crystal; symmetry; system; functional; shortest Br-N interatomic distance [Å]; shortest Br-Ta interatomic distance [Å]; Br offset from the closest perfect-lattice N position (a vacancy) [Å]; shortest Br–V_Ta distance [Å]
TaN; P-6m2, hexagonal; diffusion of interstitial Br, Br on a N site with the N atom pushed out at rest, highest saddle for 3D diffusion, Br coordinated by 5 N and 5 Ta, host N and Ta displaced from lattice sites; DFT (r2SCAN); 2.19; 2.28; 1.20; 1.2